Calculated properties

We ran HSEsol on Cl at the Br position (ClBr) (site 1 of 3) in MoBr4 (molybdenum tetrabromide) in C2/m (1 of 24 replaced) and found that its computed widest gap near the Fermi level is 0.574 eV, its computed gap between filled and empty levels is 0.574 eV, its net spin moment of the cell is 6 μB and its largest spin moment on one atom is 1.072 μB.
We ran DFT (PBEsol) on ScNb2Si2 in P4/mbm and found that its density of states within about 0.4 eV of the Fermi level is 0.478 states/eV per atom.
We ran HSE06 hybrid DFT on 2H-ScCuO2 in P63/mmc and found that its computed widest gap near the Fermi level is 3.693 eV and its computed gap between filled and empty levels is 3.693 eV. As measured, ScCuO2 (phase not stated) has an optical gap of 3.3 eV.
We ran DFT (PBEsol) on a (100)-oriented slab of ordered Hg0.5Zn0.5S (around 10 Å in thickness, indices relative to the ordered structure's axes, outermost S exchanged for Te) and found that its ionization potential is 5.4 eV.